First-principles data

compound  symmetry  functional  lowest zone-centre optic mode frequency (negative when imaginary) [cm^-1]
V5Al  Cmmm  HSE06 hybrid DFT  160.1